Computed values

[PBEsol+D3] Al3GaPBi2Sb (space group Cm) (remark: doubtful: it includes the strain energy of another functional's geometry): energy of mixing from Ga4PBi2Sb and Al4PBi2Sb in the I-42m structure = 2.636 meV/atom
[PBEsol+D3] monoclinic Al2Ga2PBi2Sb (space group #5) (remark: doubtful: it includes the strain energy of another functional's geometry): energy of mixing from Ga4PBi2Sb and Al4PBi2Sb in the I-42m structure = 3.714 meV/atom